First-principles data

HSE06 run on (11-20) rhombohedral In4HgP4S surface (R3m), 6.2 Å slab finished: mean distance to the nearest neighbour = 2.493 Å, distance between the film's outermost nuclei = 4.622 Å, shortest distance between two atoms = 2.416 Å
MS-B86bl run on (010) orthorhombic CrAs2 surface (Cmc21), 11.3 Å slab (remark: doubtful: it includes the strain energy of another functional's geometry) finished: surface energy = 0.91 J/m²